{"compound": "LaBiAl₂O₆", "space_group": "R3, No. 146", "system": "point defect Pb_{Bi}, 1 of 4 replaced", "method": "PBEsol", "substitutional energy [eV]": 1.3}
{"compound": "Sr₉Sn₃O₂", "space_group": "P3̄m1, No. 164", "system": "point defect Bi_{Sn} (site 2 of 2), 1 of 6 replaced", "method": "PBEsol", "substitutional energy [eV]": -0.1}